Computed values

FeNi (C2/m, #12), [010] axis strained uniaxially by -3%
functional: MEAM (force field)
strain-induced change in total energy: 8.590 meV per atom
uniaxial tensile stress (negative in compression): -8.343 GPa

Ta5TiC6 (C2/m), -1.2% biaxial strain in the (001) plane
functional: SevenNet-0 (machine-learned potential)
strain-induced change in total energy: 4.359 meV per atom
average in-plane stress (σxx + σyy)/2 (tensile > 0): -5.326 GPa

Se (P3121), -2.4% biaxial strain in the (0001) plane
functional: SevenNet-l3i5+D3(BJ) (machine-learned potential)
strain-induced change in total energy: 3.570 meV per atom
average in-plane stress (σxx + σyy)/2 (tensile > 0): -0.970 GPa

NbPb2ScO6 (Amm2, #38), +2% isotropic strain within the (001) plane
functional: MACE-MPA-0 (machine-learned potential)
strain-induced change in total energy: 8.053 meV per atom
average in-plane stress (σxx + σyy)/2 (tensile > 0): 4.308 GPa

ordered Ge0.5Si2.5N4 (Pm, #6), [010] axis strained uniaxially by +1.5%
functional: PBE
strain-induced change in total energy: 3.306 meV per atom
uniaxial tensile stress (negative in compression): 6.489 GPa

ScInZn4O7 (P63/mmc, #194), +2% isotropic strain within the (0001) plane
functional: PBE
strain-induced change in total energy: 7.933 meV per atom
average in-plane stress (σxx + σyy)/2 (tensile > 0): 5.064 GPa

SiO2 (I-4m2), -0.75% biaxial strain in the (100) plane
functional: non-SCC DFTB (tight binding)
strain-induced change in total energy: 0.829 meV per atom
average in-plane stress (σxx + σyy)/2 (tensile > 0): -0.887 GPa

AuCu3-type ScIn3 (Pm-3m), -1.5% biaxial strain in the (111) plane, other dimensions held
functional: r2SCAN
strain-induced change in total energy: 5.200 meV per atom
average in-plane stress (σxx + σyy)/2 (tensile > 0): -2.430 GPa

BaSrTi2O6 (BST50) (Fm-3m, #225), [001] axis strained uniaxially by +0.8%
functional: PET-OMat-S (machine-learned potential)
strain-induced change in total energy: 0.582 meV per atom
uniaxial tensile stress (negative in compression): 1.826 GPa

WSe2 (tungsten diselenide), two-dimensional crystal, uniaxial ΔL/L0 = +6% along the in-plane direction orthogonal to a shortest lattice vector
functional: GFN1-xTB (tight binding)
strain-induced change in total energy: 39.44 meV per atom
uniaxial stress (tension positive): 6.010 N/m

HgVLu (Fmm2, #42), -3% isotropic strain within the (010) plane
functional: PBEsol
remark: doubtful
strain-induced change in total energy: 25.46 meV per atom

ordered Ga1.5Al0.5O3 (R3, #146), +3% isotropic strain within the (0001) plane
functional: GFN1-xTB (tight binding)
strain-induced change in total energy: 16.45 meV per atom
average in-plane stress (σxx + σyy)/2 (tensile > 0): 8.174 GPa

Ti3ScC4 (Cmmm, #65), (010) plane strained biaxially by +3%, remaining dimensions unchanged
functional: PET-MAD-S 1.6 (machine-learned potential)
strain-induced change in total energy: 30.50 meV per atom
average in-plane stress (σxx + σyy)/2 (tensile > 0): 13.94 GPa

TaHf2Se6, two-dimensional crystal, isotropic in-plane strain of +1.6%
functional: MACE-MPA-0 (machine-learned potential)
strain-induced change in total energy: 4.276 meV per atom
mean in-plane stress (σxx + σyy)/2 (negative in compression): 1.046 N/m

chalcopyrite MgSiN2 (I-42d), -1.6% uniaxial strain along [001]
functional: PBE
strain-induced change in total energy: 0.721 meV per atom
uniaxial tensile stress (negative in compression): -1.261 GPa

chalcopyrite CdSiAs2 (I-42d), +1.5% biaxial strain in the (001) plane
functional: PBE
strain-induced change in total energy: 2.581 meV per atom
average in-plane stress (σxx + σyy)/2 (tensile > 0): 1.128 GPa